Simulation summary

trigonal NbS2Se2Sn (#156), Fe_Nb defect, 1 out of 4 by rev-vdW-DF2 (remark: doubtful) -> density of states within about 0.4 eV of the Fermi energy 0.293 states/eV per atom
trigonal La3O6Y (#156) by DFT (PBE) -> a-axis lattice constant 3.882 Å, lattice parameter c 12.23 Å
orthorhombic ordered Sc0.5In0.5N (#59) by GW (G0W0 from PBE) -> computed bandgap energy 2.62 eV
monoclinic ordered Na0.5Li0.5Si2N3 (#8) by r2SCAN+D3(BJ) -> conduction-band effective mass 0.49 mₑ